DFT results

Ag2CdZn3Ga2S8 (P1)
functional: r2SCAN
calculated density: 4.50 g/cm^3
formation energy with respect to competing phases: 8 meV per atom
cohesive energy of the solid: 3.30 eV/atom